CoVO4 (C2/m) was studied in r2SCAN+U, where its valence-band separation E_v1 − E_v2 equals 0.07 eV.
MgNi2Si (Pnma) was studied in r²SCAN, where its ε″ (interband, 3 eV) equals 10 and its ε″ (interband, 5 eV) equals 8.1.
Within r2SCAN shifted to the HSE06 gap, Eu2Mo4O15 (P-1) is found to have a direct absorption edge (α = 1 μm⁻¹) of 2.87 eV, a theoretical absorption onset relative to the band gap of 0.00 eV, a direct absorption edge (α = 10 μm⁻¹) of 5.85 eV, an α_direct at λ = 589 nm of 0.00 per μm and an ideal solar conversion efficiency of a 0.5 micron thick PV cell without phonon-assisted absorption of 5.9 %.
C10H8N2O8Se2V2 (P-1) was studied in r2SCAN+rVV10, where its ΔE_f equals -0.64 eV/atom.
Within r²SCAN, Ti6IrTe2 (P-62m) is found to have a 450 nm reflectance of 52 %, a 550 nm reflectance of 53 %, a 633 nm reflectance of 59 % and a 650 nm reflectance of 60 %.
Sr2CoScO6 (C2/m) was studied in r2SCAN+U, where its CIELAB lightness equals 57, its redness (a*) equals -3, its b* value equals 11 and its C* (CIELAB color) equals 11.
Hf4GaBi (I422) was studied in r²SCAN, where its DOS at the Fermi level (SOC included) equals 0.33 per eV per atom.
La2Ru (C2/m) was studied in r2SCAN+rVV10, where its theoretical bandgap energy equals 0.00 eV.
Within r2SCAN+U+rVV10, YCrF6 (C2/m) is found to have a distance between the nearest chromium and fluorine atoms of 1.89 Å and a distance between the nearest yttrium and fluorine atoms of 2.15 Å.
Within r²SCAN, UW4C4 (P4/m) is found to have a U-6d N(E_F) per eV per U atom of 0.14, a U-5f N(E_F) per eV per U atom of 1.18, a W-5d N(E_F) per eV per W atom of 0.54 and a C-2p N(E_F) per eV per C atom of 0.14.
Within r²SCAN, Ag2BiV3S6 (P-62m) is found to have a stiffness matrix element C11 of 134 GPa, a stiffness matrix element C12 of 21.2 GPa, a stiffness matrix element C13 of 38.6 GPa, a stiffness matrix element C33 of 131 GPa and a stiffness matrix element C44 of 21.5 GPa.
Within r²SCAN, SrMoO4 (strontium molybdate) (C2/m) is found to have a 4d-projected electron count per Mo site in the occupied bands of 3.4, a mean energy of the filled molybdenum 4d states measured from the valence band edge of -3.20 eV, a 2p-projected electron count per O site in the occupied bands of 4.9 and a mean energy of the filled oxygen 2p states measured from the valence band edge of -1.50 eV.
CaBi2O5 (Pbca) was studied in r²SCAN, where its m_e* along c equals 0.49 mₑ, its electron mass parallel to the a-axis equals 0.52 mₑ and its m_e* along b equals 0.99 mₑ.
Within r2SCAN+U, RbFeCl3·2H2O (Pcca) (remark: elastically unstable) is found to have a stiffness matrix element C11 of 57.5 GPa, a stiffness matrix element C12 of 11.2 GPa, a stiffness matrix element C13 of 14.8 GPa, a stiffness matrix element C22 of 31.3 GPa, a stiffness matrix element C23 of 9.9 GPa and a stiffness matrix element C33 of 36.5 GPa.
Sc3RhPt2Ga3 (P-62m) was studied in r²SCAN, where its ⟨V_Bader⟩(Sc) equals 10.5 Å³, its ⟨V_Bader⟩(Rh) equals 20.8 Å³, its ⟨V_Bader⟩(Pt) equals 25.5 Å³ and its ⟨V_Bader⟩(Ga) equals 16.5 Å³.
Within r2SCAN+rVV10, ZnIn2Te4 (zinc indium telluride) (I-42m) is found to have a distance between the nearest zinc and tellurium atoms of 2.66 Å and a distance between the nearest indium and tellurium atoms of 2.80 Å.
Within r²SCAN, HfZrAu (P4/mmm) is found to have a CIELAB lightness of 78, a redness (a*) of 2, a b* value of -1 and a C* (CIELAB color) of 3.
Within r2SCAN+rVV10, Rb3AcBi2Se6 (C2/m) is found to have a ⟨V_Bader⟩(Rb) of 28.9 Å³, a ⟨V_Bader⟩(Bi) of 24.4 Å³, a ⟨V_Bader⟩(Ac) of 26.0 Å³ and a ⟨V_Bader⟩(Se) of 39.1 Å³.
Ca3In4Ge2 (P-62m) was studied in r²SCAN, where its real part of the relative permittivity at 633 nm equals 2.5 and its Im(ε) at 633 nm equals 32.
Sc10As3P3 (P-62m) was studied in r²SCAN, where its stiffness matrix element C11 equals 207 GPa, its stiffness matrix element C12 equals 66.6 GPa, its stiffness matrix element C13 equals 48.1 GPa, its stiffness matrix element C33 equals 166 GPa and its stiffness matrix element C44 equals 63.4 GPa.
Within r²SCAN, HfFeAl (Imma) is found to have a ⟨V_Bader⟩(Hf) of 15.6 Å³, a ⟨V_Bader⟩(Fe) of 18.6 Å³ and a ⟨V_Bader⟩(Al) of 12.7 Å³.
Within r2SCAN+U, Mn6O11F (Cm) is found to have an energy above the convex hull of 30 meV/atom and a ρ_calc of 5.08 g/cm3.
Within r2SCAN+rVV10, CsHgBr2 (I-42m) is found to have a ⟨V_Bader⟩(Cs) of 37.8 Å³, a ⟨V_Bader⟩(Hg) of 27.8 Å³ and a ⟨V_Bader⟩(Br) of 39.0 Å³.
Within r2SCAN+rVV10, BaCaIr2Si2 (P4mm) is found to have a ⟨V_Bader⟩(Ba) of 32.9 Å³, a ⟨V_Bader⟩(Ca) of 18.5 Å³, a ⟨V_Bader⟩(Ir) of 22.4 Å³ and a ⟨V_Bader⟩(Si) of 22.4 Å³.
Sr4CrTaO8 (Cmmm) was studied in r2SCAN+U, where its total magnetic moment per atom equals 0.00 Bohr magnetons per atom.
La4MgIn3 (I4/mmm) was studied in r²SCAN, where its 5d-projected electron count per La site in the occupied bands equals 2.3, its band center ε_5d − E_F of occupied La states equals -1.49 eV, its 4f-projected electron count per La site in the occupied bands equals 0.1, its band center ε_4f − E_F of occupied La states equals -0.83 eV, its 5s-projected electron count per In site in the occupied bands equals 1.2 and its band center ε_5s − E_F of occupied In states equals -5.28 eV.
Within r²SCAN, Nb4Ru5Zn (P4/mmm) is found to have a 4d-projected electron count per Nb site in the occupied bands of 4.0, a band center ε_4d − E_F of occupied Nb states of -3.55 eV, a 4d-projected electron count per Ru site in the occupied bands of 7.3, a band center ε_4d − E_F of occupied Ru states of -3.29 eV, a 3d-projected electron count per Zn site in the occupied bands of 10 and a band center ε_3d − E_F of occupied Zn states of -7.43 eV.
La4AuAl12 (Im-3m) was studied in r²SCAN, where its La-5d N(E_F) per eV per La atom equals 0.54, its La-4f N(E_F) per eV per La atom equals 0.12, its Au-5d N(E_F) per eV per Au atom equals 0.090 and its Al-3p N(E_F) per eV per Al atom equals 0.23.
Pt3Cu3Zn2 (Pmmm) was studied in r²SCAN, where its stiffness matrix element C44 equals 94.8 GPa, its stiffness matrix element C55 equals 94.1 GPa and its stiffness matrix element C66 equals 96.9 GPa.
Ba3CuU2S9 (Cm) was studied in r2SCAN+rVV10, where its Cu-site V_zz equals 10.1 ×10²¹ V/m², its η_Q(Cu) equals 0.04, its size of the Cu NMR quadrupolar coupling C_Q equals 53.9 MHz and its highest ν_NQR(Cu) equals 27.0 MHz.
SrScIn2 (P4/mmm) was studied in r²SCAN, where its mean atomic volume equals 27.1 Å^3/atom.
Within r2SCAN+U, Cr2F5 (chromium(II,III) fluoride) (C2/c) is found to have an average electron effective mass of 2.00 mₑ.